Compound	Symmetry	Case	Functional	Remark	Result
Ti7Al6	R-3m, No. 166	neutral V_Ti center (16-fold site), 52-atom cell, Ti-rich	DFT (LDA)	doubtful: it includes the strain energy of another functional's geometry	formation enthalpy 2.93 eV
delta′-NbN	-	Ti_Nb center, 1 in 18	r²SCAN+rVV10	-	energy of substitution -1.03 eV
Mn2Rh3Si	Cmmm	(010) surface, 18.9 Å film	DFT (r2SCAN)	-	density of states within about 0.2 eV of the Fermi energy 0.369 states/eV per atom; near-EF spin polarization 40.75 %; highest spin moment of any atom 4.127 μB
Pb2CdSe2Te(010) surface	Immm, No. 71	9.1 Å film	DFT (r2SCAN)	-	average nearest-neighbour interatomic distance 2.937 Å; height difference between the highest and lowest nuclei in the film 6.198 Å; min. internuclear distance 2.892 Å
Fe2GaAl	Fm-3m, No. 225	neutral Fe_Al center, 32-atom cell, from the pure elements	SCAN+rVV10	doubtful: it includes the strain energy of another functional's geometry	formation enthalpy 1.22 eV
Co4Pt3Ni	Immm	(010) surface, 7.5 Å film	hybrid DFT (HSE06)	doubtful: the cells may be in different spin or electronic states, so their differences needn't come from the stated change	net magnetic moment μ 1.34 μB per atom
SrCa2Zn2Si2(11-20) surface	R-3m, No. 166	8.3 Å film	DFT (r2SCAN)	-	vacuum work function 3.11 eV
InTe-II	-	-	PBEsol+D3(BJ)	-	density of states within about 0.4 eV of the Fermi energy 0.455 states/eV per atom